We ran DFT-r2SCAN on Ta₂Br (#12) and found that its mean distance from the Br site to its 12 nearest neighbours is 3.074 Å.